Calculations on Hf2TiS6 (space group P-3m1) (-2% biaxial strain in the (0001) plane) with HSE06+D3 yield a theoretical E_g of 1.1 eV.

Calculations on Cd3HgS2Se2 (space group R3m) with MN15 yield a theoretical E_g of 2.3 eV.